r2SCAN predicts that Cu2AlGa3O8 (space group R-3m) (remark: without LO-TO splitting) has a maximum zone-center phonon frequency (no LO-TO splitting) of 709 cm⁻¹. PBEsol gives BaRhSiO6 (space group P312) (remark: doubtful; without LO-TO splitting) a maximum zone-center phonon frequency (no LO-TO splitting) of 700 cm⁻¹. PET-OMAD-S (machine-learned potential) predicts that CsKS (space group P4_2/mmc) (on the lattice of CsRbS) (remark: without LO-TO splitting) has a maximum zone-center phonon frequency (no LO-TO splitting) of 162 cm⁻¹. r2SCAN gives NaLaRuH6 (space group F-43m) (remark: without LO-TO splitting) a maximum zone-center phonon frequency (no LO-TO splitting) of 1830 cm⁻¹.